Simulation summary

According to DFT-LDA, tetragonal InGaAlBSb₄ [I4̄] (remark: doubtful: it includes the strain energy of another functional's geometry) has a heat of formation of 0.08 eV/atom.
At the r2SCAN meta-GGA level, trigonal CsGeSbI₆ [P312] shows a one-third of the trace of the high-frequency dielectric tensor of 4.413 and a mean long-wavelength refractive index of 2.101.
According to DFT (PBEsol), tetragonal VRhZn [P4/nmm] (-1% (001) biaxial strain) has a volume of 13.1 Å³/atom.
According to PET-OMat-S (machine-learned potential), rhombohedral KAlSbH [R3m] (+2% (0001) biaxial strain) has a volume of 27.6 Å³/atom.